We ran MS2 on intermetallic CaRhCu₄ (F4̄3m, No. 216) and found that its mean density of states in a window of roughly ±0.2 eV centred on E_F is 0.400 states/eV per atom.
When TiAu5 (Cmmm) is calculated with AM05, the mean density of states in a window of roughly ±0.2 eV centred on E_F is 0.789 states/eV per atom, the spin polarization ratio near the Fermi energy is 26.91 % and the largest atomic spin magnetic moment is 0.441 Bohr magnetons.